[r²SCAN] Bi2LaSbO6 (space group P21): crystallographic density Dx = 7.08 g/cm3, energy above the lowest-energy combination of other phases = 57 meV atom⁻¹, cohesive energy of the solid = 4.74 eV per atom